DFT results

(1 3 0)-oriented Cd1 In4 S1 Sb4 surface (space group #82) | r2SCAN+rVV10 | specific surface energy: 0.56 J m-2
(1 0 0)-oriented alpha-SrSiO3 surface | r2SCAN+rVV10 | specific surface energy: 1.00 J m-2
ScHf2Ga3 (space group Amm2), (110) surface | r2SCAN | specific surface energy: 1.61 J m-2
Rb3Tl3Bi2 (space group Cmcm), (170) surface | r2SCAN (remark: perhaps lowered by a distortion) | specific surface energy: 0.19 J m-2
(1 0 -1)-oriented α-Mg2V2O7 surface (space group #14) | r2SCAN | specific surface energy: 0.70 J m-2
calcium gallium germanide Ca2Ga3Ge (space group #156), (10-12) slab | r2SCAN | specific surface energy: 0.80 J m-2
zirconium phosphide Zr3P (space group #86), (1 1 1) slab | r2SCAN | specific surface energy: 1.87 J m-2
barium scandium oxide BaSc2O2 (space group #139), (1 0 7) slab | r2SCAN+rVV10 | specific surface energy: 0.85 J m-2
Ti-Ni-Ga compound TiNi6Ga (space group #123), (1 1 1) slab, spin-paired calculation | PBEsol | specific surface energy: 2.58 J m-2
(11-20)-oriented B6 Ga1 O18 Sc1 Sr6 surface (space group #148) | r2SCAN | specific surface energy: 1.03 J m-2
(1 1 0)-oriented N1 Nd1 Ni1 Si1 surface (space group #129), spin-paired calculation | PBEsol | specific surface energy: 1.66 J m-2
Rh-Ir-In compound RhIrIn2 (space group #225), (1 1 0) slab | r2SCAN | specific surface energy: 1.18 J m-2